LiGa (111) [Fd-3m] on BaMg2Bi2 (0001) [P-3m1] by r²SCAN+rVV10 (remark: this method failed a lab check: work of separation) => interface separation energy 0.83 J m⁻²